Calculated properties

formula; symmetry; method; unit-cell edge length a [angstrom]; crystal density [g cm⁻³]; average nearest-neighbor distance [angstrom]; expt.
β-LiPb; Pm-3m, #221; DFT (PBE); 3.569; 7.825; 3.090; a = 3.561 Å (B2)